In3(PO4)2 (I-43d, No. 220), H in an interstitial position (H_i) / r²SCAN with HSE06 band edges / transition level (+1/-1) above Ev: 3.38 eV / transition level (+1/-1) below Ec: 1.10 eV
2H-AgAlO2, O-site vacancy (V_O) / HSE06 hybrid DFT (remark: further charges may be stable) / double donor level (+2/+1) above Ev: 1.11 eV / double donor level (+2/+1) below Ec: 1.74 eV / donor level (+1/0) above Ev: 1.62 eV / donor level (+1/0) below Ec: 1.23 eV